{"formula": "gas-phase reaction V(NtBu)(NH2)3 → V(NtBu)(NH2)2 + NH2", "xc": "a collision-limit estimate on PBE0-D3(BJ)", "remark": "not checked against measurements", "log₁₀ of the upper-bound high-pressure-limit rate coefficient in s⁻¹ at 200 °C": -13.7, "log₁₀ of the upper-bound high-pressure-limit rate coefficient in s⁻¹ at 300 °C": -8.0, "log₁₀ of the upper-bound high-pressure-limit rate coefficient in s⁻¹ at 400 °C": -4.0}